DFT results

PBEsol gives a single Na adatom on a WS₂ monolayer (remark: the same calculation in r2SCAN+rVV10 missed its lab check on metal adatoms) an adsorption energy from the free atom (negative if bound) of -0.844 eV. PBE0-D3(BJ)/SMD//B3LYP-D4 predicts that the aqueous cleavage of the Si-N bond of Si(NH2)F2-N(SiH3)2 (a cluster model of silicon nitride) by F⁻ (3 further explicit waters, etchant at 1 mol/L, a second alternative to the lowest path found, associative path) (remark: this method missed its lab check; ωB97M-V's Si-N barriers are far below those from measured etch rates) has a Gibbs energy barrier at 25 °C (largest rise from the reactants or any minimum reached first) of 66.7 kJ/mol. rev-vdW-DF2 gives an ordered monolayer of the carboxylic acid C7H6O2 (R-COOH → RCOO* + H*, R = phenyl, H* on a surface anion) on bare rutile SnO2(110) (2.33 molecules per nm², 1 per cell) (remark: this kind of calculation missed its lab check; sensitive to the slab's thickness) a monolayer thickness (from the uncoated surface's top atom to the molecules', not counting H) of 5.3 Å. one-shot HSE06 on r²SCAN+rVV10 orbitals and geometries predicts that a free-standing (112) film of 8 cation layers cut from tetragonal (P42/nmc) HfO2 (indexed on a 3.6 × 3.6 × 5.2 Å cell, with 1 × (O replaced by 2 Cl) on each face per 36 Å² cell) (remark: not checked against measurements; the bare film is only metastable; it may have no barrier to the lower form; only metastable) has an energy change from the bare film (per O replaced by 2 Cl, taking up HCl and giving off H2O, negative if favorable) of -2.830 eV and a change in ionisation energy from the bare film (from the bulk band edge, mean of both faces) of 3.30 eV. r²SCAN gives an O atom (bonded to 2 In and 2 Zn; 2.65 Å from the defect) at interstitial H (charge -1; as H on metal; nearest metals In at 2.0 Å, In at 2.0 Å, Zn at 2.6 Å, Zn at 3.0 Å and Ga at 3.2 Å) in amorphous In-Ga-Zn oxide (In:Ga:Zn = 5:1:3) (remark: not checked against measurements; a learned potential made the glass; usually not the lowest form at this charge; without the cell's charged background, about 0.2 eV higher per unit of positive charge; with the core hole its sign may differ) an initial-state O 1s binding-energy shift (relative to its element's mean in the defect-free film) of 0.44 eV and an initial-state O 1s binding-energy shift (relative to the same atom without the defect) of -0.18 eV. harmonic transition-state theory on r²SCAN+rVV10//rev-vdW-DF2 predicts that breakdown of Al(CH₃)₃* into Al(CH₃)₂* and CH₃* on an Ru(10-15) surface carrying a preadsorbed Al layer of 5.9 atoms per nm² (slab cell with a surface area of 1.35 nm²) (remark: the same calculation in rev-vdW-DF2 missed its lab check on clean surfaces' barriers; no saddle, as the path falls straight to the products; may be too fast, as any rise to the separated fragments isn't counted; further bonds break past the saddle) has a log10 of the reaction probability per collision from the gas (300 °C) of 0.0. r²SCAN predicts that LiF in Fm-3m (in shear on (001) along [110], other stresses relaxed) has a distance between the Li-F neighbours that the load stretches most (at 0% shear strain) of 1.995 Å, a distance between the Li-F neighbours that the load stretches most (at 1.4% shear strain) of 1.995 Å, a distance between the Li-F neighbours that the load stretches most (at 3.5% shear strain) of 1.998 Å, a distance between the Li-F neighbours that the load stretches most (at 7% shear strain) of 2.008 Å, a distance between the Li-F neighbours that the load stretches most (at 10.5% shear strain) of 2.026 Å and a distance between the Li-F neighbours that the load stretches most (at 14% shear strain) of 2.050 Å. RPBE predicts that B on Ge's site next to N on Ge's site in diamond-cubic Ge in Fd-3m (at the measured lattice, charge 0, C3v symmetry) has a mean distance from N to 3 Ge neighbours (for the defect's N, 64-site cell, one k-point) of 1.973 Å and a mean distance from B to 3 Ge neighbours (for the defect's B, 64-site cell, one k-point) of 2.063 Å. RPBE at r²SCAN's lattice gives the vacancy-C pair (Va_{N}–C_{N}) in c-BN (charge 0, Cs symmetry, atom: the defect's C, with 4 B as neighbours) a single-atom (Einstein) wavenumber (stiffest axis, with all other atoms held) of 1050 cm-1. PBEsol on HSE06 geometries predicts that a Co-on-Al substitution (Co_{Al}) in wurtzite AlN (charge -1, spin 3/2, about C3v symmetry, nucleus: Co with 4 N at 2.02 to 2.03 Å, part of the defect and with the most spin) (remark: not checked against measurements) has a quadrupole coupling eQVzz/h of ⁵⁹Co of -10.9 MHz. ωB97M-V/SMD//B3LYP-D4 gives aqueous-phase scission of the gallium–oxygen bond in Ga(OH)₂(H₂O)-OGa(OH)₂(H₂O) (a molecular model for Ga₂O₃) by the F⁻ ion (extra explicit waters: 3, etchant: 1 M, path: new group binds to the metal first) (remark: this method missed its lab check; the metal has fewer neighbors than in many solids, so may react far more easily than its film; the metal may hold too few waters; ωB97M-V's barriers on metals are below measured ones; forms with a further bridge, which can be much lower, were left out) a Gibbs energy barrier at 25 °C (largest rise from the reactants or any minimum reached first) of 24.6 kJ/mol and a log10 of the Eyring rate per bond in s⁻¹ (25 °C, 1 mol/L of etchant) of 8.5. r²SCAN+rVV10 gives a free-standing (111) film of 5 cation layers cut from cubic (fluorite, Fm-3m) CeO2 (with 2 × (O added as a peroxide) on each face per 51 Å² cell) (remark: not checked against measurements; the k-mesh can miss a band edge) an electron affinity (from the bulk band edge, mean of both faces) of 5.29 eV.